## VAl5 (P6322), (10-10)-oriented surface
r2SCAN results
work function: 4.2 eV

## ordered Mg0.9375Zn0.0625Se0.5S0.5 (Fmm2)
r2SCANh results
net moment: 0.0 μB per atom

## SmInO3 (Pnma)
HSE06 results
energy of formation: -2.6 eV per atom

## ZnRuO4 (Cmmm)
r2SCAN results
shear modulus: 70 GPa
Young's modulus: 185 GPa